* CoIn₆ (P4/mmm), substitutional Mg on the In site (Mg(In)) (site 2 of 3), on 1 of 24 sublattice sites: LDA DOS near EF (about ±0.4 eV) 0.610 states/eV per atom